crystal & symmetry & theory & remark & result \\
\hline
AgKMgSSe & P-1 & r2SCAN & doubtful & hole mass (harmonic mean over directions) 0.716 m_e \\
ordered Sn$_{0.2}$Si$_{0.8}$C & I-4 & r2SCAN & - & hole mass (harmonic mean over directions) 0.467 m_e; shear modulus (Hill average) 173.5 GPa; Young's modulus (Hill average) 406.7 GPa; elastic constant C11 403.4 GPa; elastic constant C12 89.01 GPa \\